Calculated properties

Formula; System; Theory; Remark; Result
clean (100) surface of Si0.5Ge0.5 with p(2×2) ordering of buckled dimers; reaction Si3H8 → SiH(SiH3)2* + H*, 1.22 nm² surface unit cell, gas-phase pressure of 10 Pa; transition-state theory on rev-vdW-DF2//r2SCAN+rVV10; "this method missed its lab check on sticking probabilities; a lower path may exist; one random arrangement of the alloy"; "Arrhenius parameter Ea for the rate constant from the adsorbed state at 250 °C 0.30 eV; log10(k/s⁻¹) from the adsorbed state at 250 °C 8.7; log10 of the rate constant of the reverse reaction in s⁻¹ at 250 °C -3.7; log10 of the probability of reaction per gas-surface collision at 250 °C -2.3"
amorphous Si3N4 film surface with NH2 and NH site densities of 4.3 and 4.3 nm⁻², respectively; "reaction C4H11O3Si* + H2O → Si(nBu)(OH)3 + OH* at a full inhibitor layer of butyltrihydroxysilane (bound by Si(nBu)(OH)3 + NH2* → SiC4H11O3* + NH3; 3.4 per nm²), 1.16 nm² surface unit cell, gas-phase pressure of 10 Pa"; transition-state theory on ωB97M-V//r2SCAN+rVV10; "r2SCAN+rVV10 missed its lab check on layers' densities and losses; its edge-sharing tetrahedra may be unusually reactive; one patch of a glass that a learned potential made; the slab has a lower form"; "Arrhenius parameter Ea for the rate constant from the adsorbed state at 250 °C 1.70 eV; log10(k/s⁻¹) from the adsorbed state at 250 °C -4.7; log10 of the rate constant of the reverse reaction in s⁻¹ at 250 °C -0.2; Ea for desorption of the gaseous product (Arrhenius, 250 °C) 1.20 eV; lg(k_des/s⁻¹) for gaseous product desorption, T = 250 °C 8.4; log10 of the probability of reaction per gas-surface collision at 250 °C -17.6"
bare Ru(0001); "reaction Ru(PhEt)(Et-chd) → Ru(PhEt)* + Et-chd* (Ru(PhEt)(Et-chd) = (1-ethyl-1,4-cyclohexadiene)(ethylbenzene)ruthenium) at a full inhibitor layer of (dimethylamino)trimethylsilane (bound by SiMe3(NMe2) → SiC5H14N* + ½ H2; 1.9 per nm²), 1.57 nm² cell, gas at 10 Pa"; transition-state theory on optB88-vdW//r2SCAN+rVV10; "not checked against measurements; from a constrained structure, not a true saddle; the inhibitors move aside, over an unknown barrier; with estimated vibrations"; "Arrhenius parameter Ea for the rate constant from the adsorbed state at 250 °C 2.75 eV; log10(k/s⁻¹) from the adsorbed state at 250 °C -11.5"
bare W(110); "reaction [C3H2N2]H* + HfCl4 → [C3H2N2]HfCl3* + HCl at a full inhibitor layer of imidazole (bound by imidazole → C3H3N2* + ½ H2; 6.1 per nm²), 1.48 nm² cell, gas at 10 Pa"; transition-state theory on rev-vdW-DF2//r2SCAN+rVV10; "not checked against measurements; with estimated vibrations"; "Arrhenius parameter Ea for the rate constant from the adsorbed state at 250 °C 2.10 eV; log10(k/s⁻¹) from the adsorbed state at 250 °C -7.1; log10 of the rate constant of the reverse reaction in s⁻¹ at 250 °C 10.7; log10 of the probability of reaction per gas-surface collision at 250 °C -17.3"